Computed values

transition-state theory on r2SCAN+rVV10 gives the reaction MoO2Cl2 → MoO2Cl* + Cl* at a full inhibitor layer of acetylacetone (enol) (bound by Hacac → C5H7O2* + ½ H2; 2.5 per nm²), less one molecule per cell, on bare Ru(0001) (1.57 nm² cell, gas at 10 Pa) (remark: not checked against measurements; an upper limit; with estimated vibrations) a log10 of the net rate per site in s⁻¹, ignoring competing reactions (250 °C) of 4.2, a log10 of the net rate per site in s⁻¹, ignoring competing reactions (400 °C) of 4.2 and a log10 of the net rate per site in s⁻¹, ignoring competing reactions (550 °C) of 4.1. transition-state theory on rev-vdW-DF2//r2SCAN+rVV10 gives the reaction Hf(NEtMe)4 → C12H31HfN4* + H* (by C-H scission; Hf(NEtMe)4 = tetrakis(ethylmethylamido)hafnium) on clean (100) surface of copper (at a gas pressure of 10 Pa, in a 1.01 nm² simulation cell) (remark: this method missed its lab check on sticking probabilities; assumes that the H is carried off; crowded by its periodic images; with estimated vibrations) a log10 of the net rate per site in s⁻¹, ignoring competing reactions (150 °C) of 0.5, a log10 of the net rate per site in s⁻¹, ignoring competing reactions (250 °C) of -0.8, a log10 of the net rate per site in s⁻¹, ignoring competing reactions (350 °C) of -1.7 and a log10 of the net rate per site in s⁻¹, ignoring competing reactions (450 °C) of -2.3. transition-state theory on rev-vdW-DF2//r2SCAN+rVV10 predicts that the reaction Ru(tmm)(CO)3 → Ru(tmm)(CO)2* + CO (Ru(tmm)(CO)3 = tricarbonyl(trimethylenemethane)ruthenium) at a full inhibitor layer of tris(dimethylamino)(methyl)silane (bound by SiMe(NMe2)3 + H* → SiC5H15N2* + C2H7N; 1.4 per nm²), less one molecule per cell, on amorphous SiO₂ with 4.1×10¹⁴ OH/cm² (at a gas pressure of 10 Pa, in a 1.45 nm² simulation cell) (remark: not checked against measurements; an unconfirmed saddle; one patch of a glass that a learned potential made; the slab has a lower form; with estimated vibrations) has a log10 of the net rate per site in s⁻¹, ignoring competing reactions (150 °C) of -16.5, a log10 of the net rate per site in s⁻¹, ignoring competing reactions (250 °C) of -13.7 and a log10 of the net rate per site in s⁻¹, ignoring competing reactions (350 °C) of -11.7. transition-state theory on rev-vdW-DF2//r2SCAN+rVV10 gives the reaction MoOCl4 → MoOCl3* + Cl* on Cu₂O(100) with 5.6×10¹⁴ cm⁻² bridging OH (copper native oxide model) (at a gas pressure of 10 Pa, in a 1.43 nm² simulation cell) (remark: this method missed its lab check on sticking probabilities; a spin crossing wasn't calculated; an electron probably moves on adsorption; the product can fall back, so it assumes a further step that takes 1 s) a log10 of the net rate per site in s⁻¹, ignoring competing reactions (150 °C) of -6.1, a log10 of the net rate per site in s⁻¹, ignoring competing reactions (250 °C) of -4.9, a log10 of the net rate per site in s⁻¹, ignoring competing reactions (350 °C) of -4.1 and a log10 of the net rate per site in s⁻¹, ignoring competing reactions (450 °C) of -3.5. transition-state theory on HSE06-D3(BJ)//r2SCAN+rVV10 gives the reaction [C6H13S]* + MoO2Cl2 → Cl* + [C6H13S]MoO2Cl at a full inhibitor layer of hexanethiol (bound by HexSH + OH* → C6H13S* + H2O; 4.5 per nm²) on amorphous Al2O3 with 7.2 OH per nm² (1.11 nm² cell, gas at 10 Pa) (remark: not checked against measurements; from a constrained structure, not a true saddle; one patch of a glass that a learned potential made; the separated products may be too high; the slab has a lower form; with estimated vibrations) a log10 of the net rate per site in s⁻¹, ignoring competing reactions (250 °C) of 1.2, a log10 of the net rate per site in s⁻¹, ignoring competing reactions (400 °C) of 0.8 and a log10 of the net rate per site in s⁻¹, ignoring competing reactions (550 °C) of 0.7. transition-state theory on rev-vdW-DF2//r2SCAN+rVV10 predicts that the reaction N-H* + MoO2Cl2 → N-MoO2Cl* + HCl at a full inhibitor layer of 2,2,6,6-tetramethyl-3,5-heptanedione (enol) (bound by Hthd + NH2* → C11H19O2* + NH3; 1.7 per nm²), less one molecule per cell, on a-Si₃N₄ with 4.3 NH₂/nm² and 4.3 NH/nm² (at a gas pressure of 10 Pa, in a 1.16 nm² simulation cell) (remark: not checked against measurements; its edge-sharing tetrahedra may be unusually reactive; one patch of a glass that a learned potential made; the reference layer relaxed to a lower form; the slab has a lower form; with estimated vibrations) has a log10 of the net rate per site in s⁻¹, ignoring competing reactions (250 °C) of -0.6, a log10 of the net rate per site in s⁻¹, ignoring competing reactions (400 °C) of -0.6 and a log10 of the net rate per site in s⁻¹, ignoring competing reactions (550 °C) of -0.5. transition-state theory on rev-vdW-DF2//r2SCAN+rVV10 gives the reaction Si-H* + SiH4 → Si-SiH3* + H2 on (2×1)-reconstructed Si₀.₅Ge₀.₅(100) with each dimer atom capped by one H (at a gas pressure of 10 Pa, in a 1.22 nm² simulation cell) (remark: this method missed its lab check on sticking probabilities; one random arrangement of the alloy; other bonds change too; with estimated vibrations) a log10 of the net rate per site in s⁻¹, ignoring competing reactions (150 °C) of -20.2, a log10 of the net rate per site in s⁻¹, ignoring competing reactions (250 °C) of -15.9, a log10 of the net rate per site in s⁻¹, ignoring competing reactions (350 °C) of -12.9 and a log10 of the net rate per site in s⁻¹, ignoring competing reactions (450 °C) of -10.7. transition-state theory on r2SCAN+rVV10 predicts that the reaction O-H* + Mo(cht)(CO)3 → O-Mo(CO)3(cht·H)* (Mo(cht)(CO)3 = tricarbonyl(cycloheptatriene)molybdenum) on amorphous MoO₃ with 4.1 OH/nm² (model of the native oxide on Mo) (at a gas pressure of 10 Pa, in a 1.46 nm² simulation cell) (remark: this method missed its lab check on sticking probabilities; an electron probably moves on adsorption; its electronic state is in doubt; one patch of a glass that a learned potential made; with estimated vibrations) has a log10 of the net rate per site in s⁻¹, ignoring competing reactions (150 °C) of -13.9, a log10 of the net rate per site in s⁻¹, ignoring competing reactions (250 °C) of -11.7, a log10 of the net rate per site in s⁻¹, ignoring competing reactions (350 °C) of -10.2 and a log10 of the net rate per site in s⁻¹, ignoring competing reactions (450 °C) of -9.1. transition-state theory on r2SCAN+rVV10 predicts that the reaction O-H* + Ru(tmm)(CO)3 → O-Ru(CO)3(tmm·H)* (Ru(tmm)(CO)3 = tricarbonyl(trimethylenemethane)ruthenium) at a full inhibitor layer of acetylacetone (enol) (bound by Hacac + OH* → C5H7O2* + H2O; 3.1 per nm²), less one molecule per cell, on amorphous Ta₂O₅ with 4.7×10¹⁴ OH/cm² (at a gas pressure of 10 Pa, in a 1.27 nm² simulation cell) (remark: not checked against measurements; one patch of a glass that a learned potential made; the product can fall back, so it assumes a further step that takes 1 s; the slab has a lower form; with estimated vibrations) has a log10 of the net rate per site in s⁻¹, ignoring competing reactions (150 °C) of -8.1, a log10 of the net rate per site in s⁻¹, ignoring competing reactions (250 °C) of -9.2 and a log10 of the net rate per site in s⁻¹, ignoring competing reactions (350 °C) of -10.0. transition-state theory on ωB97M-V//r2SCAN+rVV10 gives the reaction HCOOH → O2CH* + H* (by O-H scission) on amorphous HfO₂ with 6.7×10¹⁴ OH/cm² (at a gas pressure of 10 Pa, in a 1.19 nm² simulation cell) (remark: r2SCAN+rVV10 missed its lab check on sticking probabilities; one patch of a glass that a learned potential made; other bonds change too; the product can fall back, so it assumes a further step that takes 1 s; the saddle may be that of another motion; with estimated vibrations) a log10 of the net rate per site in s⁻¹, ignoring competing reactions (150 °C) of 3.2, a log10 of the net rate per site in s⁻¹, ignoring competing reactions (250 °C) of 0.7, a log10 of the net rate per site in s⁻¹, ignoring competing reactions (350 °C) of -1.5 and a log10 of the net rate per site in s⁻¹, ignoring competing reactions (450 °C) of -3.2. transition-state theory on HSE06-D3(BJ)//r2SCAN+rVV10 gives the reaction Si-H* + SiCl4 → Si-SiCl3* + HCl on Si(100)-(2×1), with one H on each dimer atom (1.18 nm² cell, gas at 10 Pa) (remark: r2SCAN+rVV10 missed its lab check on sticking probabilities; an upper limit; other bonds change too; with estimated vibrations) a log10 of the net rate per site in s⁻¹, ignoring competing reactions (150 °C) of -18.1, a log10 of the net rate per site in s⁻¹, ignoring competing reactions (250 °C) of -14.6, a log10 of the net rate per site in s⁻¹, ignoring competing reactions (350 °C) of -12.2 and a log10 of the net rate per site in s⁻¹, ignoring competing reactions (450 °C) of -10.4. transition-state theory on r2SCAN+rVV10 predicts that the reaction [C4H9S]* + MoOCl4 → Cl* + [C4H9S]MoOCl3 at a full inhibitor layer of butanethiol (bound by BuSH → C4H9S* + ½ H2; 5.6 per nm²) on bare TiN(100) slab (at a gas pressure of 10 Pa, in a 1.78 nm² simulation cell) (remark: not checked against measurements; from a constrained structure, not a true saddle; in the adsorbed product the ligand only bridges to the surface; its electronic state is in doubt; other bonds change too; the adsorbed precursor is ionized, so this holds only at about one per cell; the products lie above the transition state; the reference layer relaxed to a lower form; the top may be a constrained point on the way into the layer; with estimated vibrations) has a log10 of the net rate per site in s⁻¹, ignoring competing reactions (250 °C) of -8.8, a log10 of the net rate per site in s⁻¹, ignoring competing reactions (400 °C) of -7.2 and a log10 of the net rate per site in s⁻¹, ignoring competing reactions (550 °C) of -6.2.